{"formula": "HgSnI2", "sg": "R3m", "xc": "r2SCAN+rVV10", "mean Bader charge (Hg) [e]": -0.01, "mean Bader charge (Sn) [e]": 0.94, "mean Bader charge (I) [e]": -0.47}
{"formula": "ScTaC2", "sg": "R-3m", "xc": "DFT (r2SCAN)", "quadrupole coupling size (Ta) [MHz]": 542, "highest NQR line (Ta) [MHz]": 116, "field gradient Vzz (C) [×10²¹ V/m²]": -0.02}
{"formula": "SrAuZnSn2", "sg": "I-4m2", "xc": "DFT (r2SCAN)", "mean Bader charge (Sr) [e]": 1.42, "mean Bader charge (Au) [e]": -0.94, "mean Bader charge (Zn) [e]": 0.07, "mean Bader charge (Sn) [e]": -0.27}
{"formula": "TlNF", "sg": "P21/c", "xc": "hybrid DFT (HSE06)", "calculated band gap [eV]": 4.30}
{"formula": "KAtF2", "sg": "R-3m", "xc": "r2SCAN + SOC", "valence spin splitting [meV]": 0.00, "valence spin splitting coefficient α [eV Å]": 0.00, "conduction spin splitting [meV]": 0.00, "conduction spin splitting coefficient α [eV Å]": 0.00}
{"formula": "Rb2AuNbS4", "sg": "Fddd", "xc": "r2SCAN+rVV10", "electron effective mass [m_e]": 1.70}
{"formula": "C13H16N6O", "sg": "P-1", "xc": "r2SCAN+rVV10", "hole mass (at 18° from [1−11]) [m_e]": 2.0, "hole mass (at 19° from b) [m_e]": 5.3, "hole mass (at 29° from the normal to the bc plane) [m_e]": 10}
{"formula": "AgGa2Al", "sg": "R3m", "xc": "DFT (r2SCAN)", "resistivity times mean free path along worst axis [×10⁻¹⁶ Ω m²]": 8.91}
{"formula": "C22H28K2O14", "sg": "P-1", "xc": "r2SCAN+rVV10", "elastic constant (C44) [GPa]": 7.5, "elastic constant (C55) [GPa]": 9.4, "elastic constant (C66) [GPa]": 13.4, "elastic constant (C14) [GPa]": -1.0, "elastic constant (C15) [GPa]": 2.4, "elastic constant (C16) [GPa]": -4.8}
{"formula": "Sc4PS3", "sg": "Pm-3m", "xc": "DFT (r2SCAN)", "permittivity at 633 nm (ε1)": -1.2, "permittivity at 633 nm (ε2)": 2.0}
{"formula": "YMg5Sn6", "sg": "C2/m", "xc": "DFT (r2SCAN)", "nearest neighbours (Mg–Sn) [Å]": 2.98, "nearest neighbours (Y–Sn) [Å]": 3.13}
{"formula": "Pd3Sb", "sg": "I4/mmm", "xc": "DFT (r2SCAN)", "interband ε2 (0.5 eV)": 46, "interband ε2 (0.75 eV)": 60, "interband ε2 (1 eV)": 69, "interband ε2 (1.25 eV)": 57, "interband ε2 (1.5 eV)": 40, "interband ε2 (2 eV)": 25}
{"formula": "K4HfTe4", "sg": "P42/nmc", "xc": "r2SCAN+rVV10", "electrons per atom (filled shells, K 3p)": 6.0, "band centre from the valence band top (filled shells, K 3p) [eV]": -13.57, "electrons per atom (filled shells, Hf 5d)": 2.9, "electrons per atom (filled shells, Te 5s)": 1.8, "band centre from the valence band top (filled shells, Te 5s) [eV]": -9.60, "electrons per atom (filled shells, Te 5p)": 4.9}
{"formula": "Nd3NS3", "sg": "Pnma", "xc": "DFT (r2SCAN)", "electrons per atom (filled shells, Nd 5d)": 1.7, "band centre from the valence band top (filled shells, Nd 5d) [eV]": -2.77, "electrons per atom (filled shells, N 2p)": 4.0, "band centre from the valence band top (filled shells, N 2p) [eV]": -1.02, "electrons per atom (filled shells, S 3p)": 4.8, "band centre from the valence band top (filled shells, S 3p) [eV]": -2.10}
{"formula": "BaSrCoWO6", "sg": "R3m", "xc": "r2SCAN+U", "magnetic moment [μB/atom]": 0.00}
{"formula": "Nb3MoSeS7", "sg": "R3m", "xc": "r2SCAN+rVV10", "formation energy [eV/atom]": -1.13}
{"formula": "Ba2Mg3In4Al", "sg": "P-4m2", "xc": "DFT (r2SCAN)", "quadrupole coupling size (Al) [MHz]": 2.12, "highest NQR line (Al) [MHz]": 0.637}
{"formula": "Rb2Cr2US6", "sg": "C2/m", "xc": "r2SCAN+rVV10", "quadrupole coupling size (Cr) [MHz]": 2.59, "highest NQR line (Cr) [MHz]": 1.37}
{"formula": "GeV4Se4S4", "sg": "F-43m", "xc": "DFT (r2SCAN)", "magnetic moment [μB/atom]": 0.00}
{"formula": "Ca5Pt2Sb", "sg": "I4/mcm", "xc": "DFT (r2SCAN)", "volume [Å³/atom]": 27.5}
{"formula": "Nd2Ir3Ge5", "sg": "Ibam", "xc": "DFT (r2SCAN)", "nearest neighbours (Ir–Ge) [Å]": 2.40, "nearest neighbours (Nd–Ge) [Å]": 3.00}
{"formula": "MgFeV(P2O7)2", "sg": "P1", "xc": "r2SCAN+U", "formation energy [eV/atom]": -2.49}
{"formula": "Ba4MgSi2N6", "sg": "Fddd", "xc": "DFT (r2SCAN)", "gap slope with pressure [meV/GPa]": 9.0, "calculated gap slope with log volume [eV]": -0.72, "calculated least direct gap slope with log volume [eV]": -0.47, "hydrostatic bulk modulus [GPa]": 79.8}
{"formula": "Ti10GeSb6", "sg": "P-31m", "xc": "DFT (r2SCAN)", "field gradient Vzz (Ge) [×10²¹ V/m²]": -3.57, "field gradient's asymmetry (Ge)": 0.00, "quadrupole coupling size (Ge) [MHz]": 16.9, "highest NQR line (Ge) [MHz]": 2.82, "field gradient Vzz (Sb) [×10²¹ V/m²]": 10.0, "field gradient's asymmetry (Sb)": 0.83}
{"formula": "BaRhBiSb", "sg": "Cmcm", "xc": "r2SCAN+rVV10", "states at Fermi level with spin-orbit coupling [per eV per atom]": 0.36}
{"formula": "MnCu6Al", "sg": "P-6m2", "xc": "DFT (r2SCAN)", "remark": "metallic, and in good metals electrons carry most of the heat", "bulk over shear modulus": 2.88, "longitudinal sound speed [km/s]": 5.18, "transverse sound speed [km/s]": 2.53, "mean sound speed [km/s]": 2.84, "Debye temperature [K]": 367, "minimum lattice thermal conductivity [W/(m K)]": 1.1}
{"formula": "Pu2N2Te", "sg": "I4/mmm", "xc": "hybrid DFT (HSE06)", "calculated gap of one spin [eV]": 2.68}
{"formula": "Sc3MgPt2", "sg": "Pmc21", "xc": "DFT (r2SCAN)", "mean Bader charge (Sc) [e]": 1.52, "mean Bader charge (Mg) [e]": 1.46, "mean Bader charge (Pt) [e]": -3.01}
{"formula": "ErPtAl", "sg": "Pnma", "xc": "DFT (r2SCAN)", "bulk modulus [GPa]": 127}
{"formula": "BaMg2S3", "sg": "Immm", "xc": "DFT (r2SCAN)", "electron mass (along a) [m_e]": 0.35, "electron mass (along c) [m_e]": 0.51, "electron mass (along b) [m_e]": 0.63}
{"formula": "Sc2PSe", "sg": "R-3m", "xc": "DFT (r2SCAN)", "permittivity at 633 nm (ε1)": 5.3, "permittivity at 633 nm (ε2)": 5.4}
{"formula": "MgNbRu2", "sg": "P4/mmm", "xc": "DFT (r2SCAN)", "absorption of a small sphere in water (400 to 700 nm) [μm²/μm³]": 6.4, "absorption of a small sphere in water (700 to 1350 nm) [μm²/μm³]": 5.3}